Simulation summary

formula & system & functional & remark & result \\
\hline
amorphous oxide with a metal composition of In:Ga:Zn = 10:1:1 & O atom (bonded to 4 In at 2.10 to 2.19 Å), defect-free, quenched sample 3 & r²SCAN & such values missed their lab check; a learned potential made the glass & ¹⁷O NMR quadrupolar coupling parameter C_Q -1.92 MHz; ηQ 0.41 \\
amorphous oxide with a metal composition of In:Ga:Zn = 4:2:3 & O atom (bonded to 2 In and 1 Ga; 2.71 Å from the defect) at an O vacancy (charge +2; the missing O was bonded to 2 In, 1 Ga and 1 Zn; nearest metals Zn at 2.0 Å, In at 2.2 Å, Ga at 2.3 Å, In at 2.6 Å and Zn at 3.1 Å) & r²SCAN & such values missed their lab check; a learned potential made the glass & ¹⁷O NMR quadrupolar coupling parameter C_Q 4.79 MHz; ηQ 0.73 \\
amorphous phase of InGaZnO₄ (270 K/ps quench) & O atom (bonded to 3 Ga; 3.54 Å from the defect) at an O vacancy holding two H (charge +2; as one H on metal and a hydroxyl; the missing O was bonded to 2 Ga and 1 Zn; nearest metals Ga at 1.8 Å, Zn at 1.9 Å, Ga at 2.4 Å, In at 2.8 Å and Zn at 3.6 Å) & r²SCAN & such values missed their lab check; a learned potential made the glass; includes a lasting rearrangement of the glass & ¹⁷O NMR quadrupolar coupling parameter C_Q 5.77 MHz; ηQ 0.04 \\
amorphous indium zinc oxide with an atomic In:Zn ratio of 1:5 & O atom (bonded to 1 In and 3 Zn; to 4 Zn without the defect; 3.87 Å from the defect) at interstitial H (charge -1; as a hydroxyl; nearest metals In at 2.3 Å, Zn at 2.4 Å, Zn at 2.5 Å, Zn at 2.5 Å and Zn at 2.6 Å) & LAK on r²SCAN geometries & such values missed their lab check; a learned potential made the glass; metals trap two of the electrons, and in HSE06 such forms are almost never as stable as charge +1 & ¹⁷O NMR quadrupolar coupling parameter C_Q -1.75 MHz \\
amorphous oxide with a metal composition of In:Ga:Zn = 2:1:1 & O atom (bonded to 2 In and 1 Zn; 3.25 Å from the defect) at an O vacancy holding one H (charge -1; as H on metal; the missing O was bonded to 2 In and 1 Ga; nearest metals In at 1.9 Å, Ga at 2.1 Å, In at 2.3 Å, Zn at 2.7 Å and Zn at 3.2 Å) & r²SCAN & such values missed their lab check; a learned potential made the glass; it may ionize in a larger cell; metals trap two of the electrons, and in HSE06 such forms are almost never as stable as charge +1 & ¹⁷O NMR quadrupolar coupling parameter C_Q -5.28 MHz; ηQ 0.78 \\
amorphous indium zinc oxide with an atomic In:Zn ratio of 2:1 & O atom (bonded to 3 In; 1.80 Å from the defect) at interstitial H (charge +1; as a hydroxyl; nearest metals Zn at 2.3 Å, In at 2.6 Å, In at 2.6 Å, Zn at 2.6 Å and In at 2.9 Å) & LAK on r²SCAN geometries & such values missed their lab check; a learned potential made the glass & ¹⁷O NMR quadrupolar coupling parameter C_Q 3.22 MHz \\
amorphous Ga₂O₃ & O atom (bonded to 3 Ga; 3.42 Å from the defect) at an O vacancy holding one H (charge -1; as H on metal; the missing O was bonded to 3 Ga; nearest metals Ga at 1.7 Å, Ga at 1.8 Å, Ga at 2.5 Å, Ga at 3.0 Å and Ga at 3.7 Å) & r²SCAN & such values missed their lab check; a learned potential made the glass; metals trap two of the electrons, and in HSE06 such forms are almost never as stable as charge +1 & ¹⁷O NMR quadrupolar coupling parameter C_Q 3.87 MHz; ηQ 0.23 \\
amorphous indium gallium oxide with an atomic In:Ga ratio of 1:1 & O atom (bonded to 2 In and 1 Ga at 1.83 to 2.24 Å), defect-free, quenched sample 4 & r²SCAN with semicore states & such values missed their lab check; a learned potential made the glass & ¹⁷O NMR quadrupolar coupling parameter C_Q 3.77 MHz \\
amorphous oxide with a metal composition of In:Ga:Zn = 1:3:2 & O atom (bonded to 1 In and 2 Ga at 1.83 to 2.10 Å), defect-free, quenched sample 5 & HSE06 on r²SCAN geometries & such values missed their lab check; a learned potential made the glass & ¹⁷O NMR quadrupolar coupling parameter C_Q 4.91 MHz \\
amorphous indium gallium oxide with an atomic In:Ga ratio of 3:1 & O atom (bonded to 1 In and 2 Ga; 3.51 Å from the defect) at interstitial H (charge +1; as a hydroxyl; nearest metals Ga at 2.5 Å, In at 2.7 Å, Ga at 2.9 Å, Ga at 3.2 Å and In at 3.2 Å) & HSE06 on r²SCAN geometries & such values missed their lab check; a learned potential made the glass & ¹⁷O NMR quadrupolar coupling parameter C_Q 5.31 MHz \\
amorphous oxide with a metal composition of In:Ga:Zn = 5:1:6 & O atom (bonded to 3 In and 1 Ga; to 2 In, 1 Ga and 1 Zn without the defect; 2.78 Å from the defect) at an O vacancy (charge +2; the missing O was bonded to 2 In and 1 Zn; nearest metals Zn at 2.1 Å, In at 2.4 Å, In at 2.4 Å, Zn at 3.0 Å and In at 3.3 Å) & r²SCAN & such values missed their lab check; a learned potential made the glass; includes a lasting rearrangement of the glass & ¹⁷O NMR quadrupolar coupling parameter C_Q 2.37 MHz; ηQ 0.87 \\
amorphous oxide with a metal composition of In:Ga:Zn = 1:1:2 & O atom (bonded to 2 In, 1 Ga and 1 Zn; 3.20 Å from the defect) at an O vacancy (charge +2; the missing O was bonded to 2 In and 2 Zn; nearest metals Zn at 2.1 Å, In at 2.1 Å, In at 2.5 Å, Zn at 2.7 Å and Zn at 3.3 Å) & HSE06 on r²SCAN geometries & such values missed their lab check; a learned potential made the glass & ¹⁷O NMR quadrupolar coupling parameter C_Q 4.10 MHz \\
amorphous oxide with a metal composition of In:Ga:Zn = 2:2:1 & O atom (bonded to 1 In and 2 Ga at 1.80 to 2.17 Å) (the higher in coupling of 2 such), defect-free, quenched sample 3 & LAK on r²SCAN geometries & such values missed their lab check; a learned potential made the glass & ¹⁷O NMR quadrupolar coupling parameter C_Q 4.68 MHz \\
amorphous oxide with a metal composition of In:Ga:Zn = 5:1:3 & O atom (bonded to 3 In and 1 Zn; 2.65 Å from the defect) at an O vacancy holding two H (charge 0; as two H on metals; the missing O was bonded to 3 In and 1 Ga; nearest metals Ga at 1.9 Å, In at 2.3 Å, In at 2.3 Å, In at 2.4 Å and In at 3.5 Å) & HSE06 on r²SCAN geometries & such values missed their lab check; a learned potential made the glass; the sign means little, as η is near 1 & ¹⁷O NMR quadrupolar coupling parameter C_Q -2.49 MHz \\
amorphous In2O3 & O atom (bonded to 4 In; 3.43 Å from the defect) at interstitial H (charge +1; as a hydroxyl; nearest metals In at 2.6 Å, In at 2.7 Å, In at 2.8 Å, In at 2.9 Å and In at 3.1 Å) & r²SCAN & such values missed their lab check; a learned potential made the glass & ¹⁷O NMR quadrupolar coupling parameter C_Q 2.07 MHz; ηQ 0.62 \\
amorphous oxide with a metal composition of In:Ga:Zn = 2:1:2 & O atom (bonded to 2 In and 1 Zn; 3.09 Å from the defect) at an O vacancy (charge 0; the missing O was bonded to 1 In and 3 Zn; nearest metals Zn at 1.5 Å, Zn at 1.6 Å, In at 2.0 Å, Zn at 3.1 Å and Ga at 3.6 Å) & HSE06 on r²SCAN geometries & such values missed their lab check; a learned potential made the glass & ¹⁷O NMR quadrupolar coupling parameter C_Q 5.45 MHz \\
amorphous gallium zinc oxide with an atomic Ga:Zn ratio of 5:1 & O atom (bonded to 3 Ga; 2.63 Å from the defect) at interstitial H (charge -1; as H on metal; nearest metals Ga at 1.5 Å, Ga at 1.8 Å, Ga at 3.0 Å, Ga at 3.1 Å and Ga at 3.2 Å) & HSE06 on r²SCAN geometries & such values missed their lab check; a learned potential made the glass; usually not the lowest form at this charge & ¹⁷O NMR quadrupolar coupling parameter C_Q 5.05 MHz \\
amorphous oxide with a metal composition of In:Ga:Zn = 3:1:2 & O atom (bonded to 2 In and 2 Zn at 1.98 to 2.26 Å), defect-free, quenched sample 6 & r²SCAN & such values missed their lab check; a learned potential made the glass & ¹⁷O NMR quadrupolar coupling parameter C_Q -1.79 MHz; ηQ 0.81 \\
amorphous oxide with a metal composition of In:Ga:Zn = 1:3:6 & O atom (bonded to 1 Ga and 2 Zn at 1.82 to 1.92 Å), defect-free, quenched sample 1 & HSE06 on r²SCAN geometries & such values missed their lab check; a learned potential made the glass & ¹⁷O NMR quadrupolar coupling parameter C_Q 5.99 MHz \\
amorphous indium zinc oxide with an atomic In:Zn ratio of 1:3 & O atom (bonded to 1 In and 3 Zn; 2.76 Å from the defect) at an O vacancy holding two H (charge +2; as one H on metal and a hydroxyl; the missing O was bonded to 2 In and 2 Zn; nearest metals Zn at 1.8 Å, Zn at 2.3 Å, In at 2.5 Å, In at 2.6 Å and Zn at 2.8 Å) & r²SCAN & such values missed their lab check; a learned potential made the glass; the sign means little, as η is near 1 & ¹⁷O NMR quadrupolar coupling parameter C_Q 1.00 MHz; ηQ 0.97 \\
amorphous In-Ga oxide (In:Ga = 1:2) & O atom (bonded to 2 In and 2 Ga; 2.51 Å from the defect) at an O vacancy holding one H (charge -1; as H on metal; the missing O was bonded to 1 In and 3 Ga; nearest metals In at 2.0 Å, Ga at 2.1 Å, Ga at 2.2 Å, Ga at 2.4 Å and Ga at 3.2 Å) & HSE06 on r²SCAN geometries & such values missed their lab check; a learned potential made the glass; metals trap two of the electrons, and in HSE06 such forms are almost never as stable as charge +1 & ¹⁷O NMR quadrupolar coupling parameter C_Q 2.43 MHz \\
amorphous oxide with a metal composition of In:Ga:Zn = 1:2:1 & O atom (bonded to 2 Ga and 1 Zn; 3.94 Å from the defect) at an O vacancy (charge 0; the missing O was bonded to 1 Ga and 3 Zn; nearest metals Zn at 1.5 Å, Zn at 1.6 Å, Zn at 1.6 Å, Ga at 2.7 Å and In at 3.5 Å) & r²SCAN & such values missed their lab check; a learned potential made the glass & ¹⁷O NMR quadrupolar coupling parameter C_Q 5.38 MHz; ηQ 0.70 \\